We ran r2SCAN molecular dynamics on one impact of a neutral 25 eV Kr atom on clean Si(100)-p(2×2) asymmetric-dimer surface after addition of 10.2 Cl/nm² (incident along the normal, aimed at a point 0.1 Å from the highest Si atom, on a line that passes 1.85 Å from Cl 1.0 Å above the top and 0.10 Å from Si at the top, slab at 0 K, depths below the host's highest atom, negative above it) (remark: one trajectory, not a mean) and found that its gain in potential energy (at 665.1 fs) is 8.56 eV and its gain in potential energy (at 749.1 fs) is 7.44 eV. When the recoil ejection of AlCl from the surface of initially clean Al(111) surface with Cl at a coverage of 3.6 × 10¹⁴ cm⁻² (kick along the outward normal to the group fragment of 1 Al and 1 Cl as a whole, which has 2 Al-Al and 2 Al-Cl bonds to the surface and whose Al lies 1.65 Å below the highest atom, 0.83 nm² cell at 0 K, one trajectory after a recoil of 2.249 eV) is calculated with r2SCAN molecular dynamics, the gain in potential energy (at 21.87 fs) is 0.42 eV, the gain in potential energy (at 44.15 fs) is 0.96 eV, the gain in potential energy (at 102.58 fs) is 1.33 eV and the gain in potential energy (at 231.14 fs) is 1.50 eV. We ran r2SCAN molecular dynamics on the recoil ejection of MoF from the surface of monolayer of MoS2 with S replaced by F at 2.9 per nm² (kick along the outward normal to the group MoF as a whole with ligands that it shared with its neighbours, which has 3 Mo-S, 2 Mo-F and 1 F-Mo bonds to the surface and whose Mo lies 1.51 Å below the highest atom, 1.40 nm² cell at 0 K, one trajectory after a recoil of 11.29 eV) and found that its gain in potential energy (at 133.88 fs) is 7.09 eV, its gain in potential energy (at 164.79 fs) is 7.03 eV, its gain in potential energy (at 193.4 fs) is 6.90 eV, its gain in potential energy (at 231.2 fs) is 7.20 eV and its gain in potential energy (at 267.16 fs) is 7.90 eV. When the recoil ejection of O from the surface of fluorinated anatase TiO2(101), with 5.2 terminal F and 5.2 bridging F per nm² (kick along the outward normal to the O atom, which has 3 O-Ti bonds to the surface and lies 1.99 Å below the highest atom, 1.16 nm² cell at 0 K, one trajectory after a recoil of 11.64 eV) is calculated with r2SCAN molecular dynamics, the gain in potential energy (at 61.01 fs) is 10.06 eV and the gain in potential energy (at 88.01 fs) is 10.13 eV.